First-principles data

Crystal & System & Functional & Remark & Result \\
\hline
a stack of MoS2, WS2 and MoS2 (bottom to top) in AbA CaC AcA stacking & sites lettered from the bottom, anions in capitals, strained to a common lattice & LDA & not checked against measurements & interlayer distance between the facing atomic planes of layers 1 and 2 from the bottom 2.915 Å; interlayer distance between the facing atomic planes of layers 2 and 3 from the bottom 2.937 Å \\
a 5-layer stack of WS2 in AbA BaB AcA CaC AcA stacking & sites lettered from the bottom, anions in capitals & LDA & not checked against measurements & interlayer distance between the facing atomic planes of layers 1 and 2 from the bottom 2.948 Å; interlayer distance between the facing atomic planes of layers 2 and 3 from the bottom 2.941 Å; interlayer distance between the facing atomic planes of layers 3 and 4 from the bottom 2.951 Å; interlayer distance between the facing atomic planes of layers 4 and 5 from the bottom 2.948 Å \\
a 5-layer stack of WSe2 in AbA CaC AcA CaC AcA stacking & sites lettered from the bottom, anions in capitals & r2SCAN+rVV10 & - & interlayer distance between the facing atomic planes of layers 1 and 2 from the bottom 3.281 Å; interlayer distance between the facing atomic planes of layers 2 and 3 from the bottom 3.261 Å; interlayer distance between the facing atomic planes of layers 3 and 4 from the bottom 3.261 Å; interlayer distance between the facing atomic planes of layers 4 and 5 from the bottom 3.268 Å \\
5-layer stack of MoS2 in AbA BcB CaC AbA BaB stacking & stacking notation starts at the bottom, capitals mark anions & LDA & not checked against measurements & interlayer distance between the facing atomic planes of layers 1 and 2 from the bottom 2.893 Å; interlayer distance between the facing atomic planes of layers 2 and 3 from the bottom 2.896 Å; interlayer distance between the facing atomic planes of layers 3 and 4 from the bottom 2.896 Å; interlayer distance between the facing atomic planes of layers 4 and 5 from the bottom 2.925 Å \\
5-layer stack of BN in Ab Ca Ac Ca Ac stacking & stacking notation starts at the bottom, capitals mark anions & optB86b-vdW & not checked against measurements & interlayer distance between the facing atomic planes of layers 1 and 2 from the bottom 3.255 Å; interlayer distance between the facing atomic planes of layers 2 and 3 from the bottom 3.259 Å; interlayer distance between the facing atomic planes of layers 3 and 4 from the bottom 3.259 Å; interlayer distance between the facing atomic planes of layers 4 and 5 from the bottom 3.270 Å \\
4-layer stack of H-MoTe2 in AbA BcB CbC AcA stacking & stacking notation starts at the bottom, capitals mark anions & r2SCAN+rVV10 & - & interlayer distance between the facing atomic planes of layers 1 and 2 from the bottom 3.568 Å; interlayer distance between the facing atomic planes of layers 2 and 3 from the bottom 3.522 Å; interlayer distance between the facing atomic planes of layers 3 and 4 from the bottom 3.568 Å \\